optB86b-vdW on r2SCAN geometries run on Hf (#194), chromium hopping between interstitial positions (remark: not checked against measurements) finished: solution energy at the highest saddle (against bulk Cr) = 2.69 eV